When the gas-phase reaction BF3(PH3) → BF3 + PH3 is calculated with PBE0-D3(BJ) (remark: a ligand is only loosely held), the B-P internuclear distance to the outgoing ligand in the undissociated reactant is 2.893 Å, the overall Wiberg-Mayer bond order between the leaving ligand and the rest of the complex is 0.16, the Bader charge of the leaving ligand in the reactant is 0.07 e and the non-ZPE-corrected dissociation energy to fragments in their unrelaxed geometries is 22 kJ mol⁻¹.